Computed values

ordered Ga₁.₅Al₀.₅O₃ (Cm, monoclinic), neutral Ga vacancy (site 1 of 3), 30-site supercell, all Δμ = 0 relative to the elemental phases by PBE -> defect formation enthalpy ΔH_f 9.01 eV
RuPd2NiGe2 (P-4m2), neutral Ge vacancy, 24-atom cell by LDA -> electronic DOS in a window of about ±0.4 eV centered on the Fermi energy 0.707 states/eV per atom
AgCu₂Sn(100) (Pmn2₁, orthorhombic), 6.7 Å thick by r2SCAN (remark: doubtful: it includes the strain energy of another functional's geometry) -> surface energy 0.84 J/m²
Co₃NiO₆Pd₂(100) (C2/m, monoclinic), 7.1 Å thick by PBE -> calculated VBM–CBM gap 0.00 eV
Ga3PAsSb (Cm), (010) surface, 6.2 Å film by r²SCAN+D3(BJ) -> IP 5.19 eV
β-gallium telluride, 2D sheet, 2-layer slab by PBE+D4 -> E_vac − E_CBM 4.07 eV
AuO₂Rb(100) (Cmcm, orthorhombic), 7.1 Å thick by PBEsol -> surface energy 0.21 J/m²
HfO₄W (Cmmm, orthorhombic), Ta at the W position, 1 out of 4 by r2SCAN -> lattice parameter along the a axis 6.779 Å, unit cell dimension b 6.974 Å, cell parameter along the c axis 3.048 Å, average distance from the dopant site to its 6 nearest neighbors 2.021 Å, relative change in volume per atom 0.748 %
TiSe (Pnma), (001) surface, 6.3 Å film by PW91 (remark: doubtful: it includes the strain energy of another functional's geometry) -> surface energy 0.77 J/m²
GaAl2PAs2 (P3m1), (11-20) surface, 5.9 Å film by HSE06@PBE -> calculated lowest direct band-gap energy E_dir 1.118 eV
ordered Ga₀.₇₅Al₀.₂₅Sb (Cm, monoclinic) by PBE+D4 (remark: doubtful: it includes the strain energy of another functional's geometry) -> formation energy from the elements -0.10 eV atom⁻¹
AsK₂Li (Cmcm, orthorhombic) by PET-OMat-S (machine-learned potential) -> compression modulus 16 GPa